DFT results

crystal & system & functional & remark & Ga 1s binding energy shift without final-state effects, relative to the Ga average in the defect-free film [eV] & Ga 1s binding energy shift in the initial-state approximation, relative to the same atom without the defect [eV] \\
\hline
amorphous InGaZnO4 & Ga atom (bonded to 5 O; 3.16 Å from the defect) at interstitial H (charge -1; as H on metal; nearest metals Ga at 1.9 Å, In at 1.9 Å, Ga at 3.2 Å, Ga at 3.2 Å and Ga at 3.4 Å) & DFT-r2SCAN & not checked against measurements; a learned potential made the glass; usually not the lowest form at this charge; includes a lasting rearrangement of the glass; without the cell's charged background, about 0.2 eV higher per unit of positive charge; with the core hole its sign may differ & 0.40 & -0.09 \\